| Formula | Space group | System | Method | Remark | Result |
|---|---|---|---|---|---|
| barium manganese tungsten oxide (Ba3Mn2WO9) | No. 164 | neutral O vacancy (V_O) (next to 1 Mn and 1 W), 30-atom simulation cell | BEEF-vdW | doubtful: the moment doesn't fit the electron count, so bands are partly filled on this k-mesh | total magnetization of the cell 16.24 μB; maximum local spin moment 3.895 μB |
| CoAg2Cu | Pmm2 | Fe substituting for Cu, 1 in 8 | DFT (r2SCAN) | doubtful: the cells may be in different spin or electronic states, so their differences needn't come from the stated change | DOS within ~0.4 eV of E_F 0.434 states/eV per atom; DOS spin polarization near E_F -35.90 %; total magnetization of the cell 18.61 μB; maximum local spin moment 3.263 μB |
| rubidium palladium hydride (Rb2PdH4) | No. 139 | (100) surface, d_slab = 15.0 Å | DFT (r2SCAN) | - | VBM depth below vacuum 4.71 eV |
| tantalum iridium silicide (TaIrSi) | No. 62 | (110) surface, d_slab = 9.7 Å | PET-OMAD-S (machine-learned potential) | - | E_surf 2.77 J m⁻² |
| Mg3Zn2SSe4 | No. 5 | - | DFT (r2SCAN) | - | G_Hill 22.22 GPa; isotropic Young's modulus in the Voigt–Reuss–Hill (VRH) scheme 59.06 GPa; Γ-point frequency of the computational cell's topmost phonon branch 329.9 cm-1; enthalpy of mixing ΔH_mix from the I-4 end members Zn5SSe4 and Mg5SSe4 14.09 meV per atom; Poisson's ratio (Hill) 0.329; speed of sound (longitudinal, polycrystalline) 4.784 km/s |
| hexagonal WSi2 | P6222 | Cd substituting for Si, 1 in 18 | r2SCAN-L | doubtful: it includes the strain energy of another functional's geometry | substitutional energy 1.79 eV |
| BeCdGe2P4 | No. 82 | Hg replacing Cd (Hg_Cd), on 1 of 5 sublattice sites | MACE-MPA-0 (machine-learned potential) | - | substitutional energy 0.42 eV |
| W2Cr | Cmcm | (001) surface, 6.5 Å film | DFT (r2SCAN) | - | E_vac − E_F 4.91 eV |
| intermetallic Mg2Pd3Sn2 (11-20) surface | No. 160 | d_slab = 11.2 Å | r2SCAN+SOC | doubtful: it includes the strain energy of another functional's geometry | E_surf 1.01 J m⁻² |
| manganese carbide (Mn3C2) | No. 167 | (0001) surface, d_slab = 4.4 Å | DFT (r2SCAN) | - | DOS within ~0.2 eV of E_F 0.543 states/eV per atom; DOS spin polarization near E_F -90.30 %; maximum local spin moment 2.806 μB |
| In3GaAl4N8 | Pm | neutral Al vacancy (site 3 of 4), 32-atom cell, from the pure elements | MS-PBEl | doubtful: it includes the strain energy of another functional's geometry | ΔE_f 8.43 eV |
| PdAu2Al6 | Immm | (100) surface, 4.2 Å film | DFT (LDA) | - | DOS within ~0.2 eV of E_F 0.567 states/eV per atom |